Calculations on gaseous As(SiMe3)Cl (name: chloro(trimethylsilyl)arsenic) with ωB97M-V//ωB97X-D3(BJ) (remark: not checked against measurements) yield an EA_ad of 1.76 eV.